1. Cd2Ge2PSbAs2 (C2): MS0 energy of formation -0.05 eV/atom
2. intermetallic TiTaNiAu (P4mm): LAK energy of formation -0.28 eV/atom
3. SnSi4C5 (Imm2): LDA (remark: doubtful: it includes the strain energy of another functional's geometry) energy of formation 0.00 eV/atom
4. sodium phosphide Na3P (P6/mmm): r²SCAN+D3(BJ) (remark: doubtful: it includes the strain energy of another functional's geometry) energy of formation -0.39 eV/atom; vs experimental value: Na3P (Na3As type, P63/mmc): formation enthalpy = -32 kcal/mol